{"formula": "Mg2Ti3In", "sg": "Amm2", "xc": "r2SCAN meta-GGA", "density [g/cm³]": 4.414, "mean distance to the nearest neighbour [Å]": 2.886, "lattice constant a [Å]": 4.824, "lattice constant b [Å]": 3.083, "lattice constant c [Å]": 15.53, "mean distance from Ti to its 12 nearest neighbours [Å]": 2.996}
{"formula": "SrYAgSSe2", "sg": "Cmcm", "case": "(110)-oriented surface, 7.8-Å-thick slab", "xc": "r2SCAN+rVV10", "computed band gap [eV]": 2.18}
{"formula": "Sc3Ru2NiSn3", "sg": "P-62m", "case": "(10-10)-oriented surface, 19.2-Å-thick slab", "xc": "r2SCAN meta-GGA", "mean distance to the nearest neighbour [Å]": 2.690, "distance between the film's outermost nuclei [Å]": 17.66, "shortest distance between two atoms [Å]": 2.605}
{"formula": "SrCo2Ga2", "sg": "P4/nmm", "case": "(100) surface, 10.4 Å film", "xc": "DFT (PBEsol)", "net magnetic moment [μB/atom]": 0.12}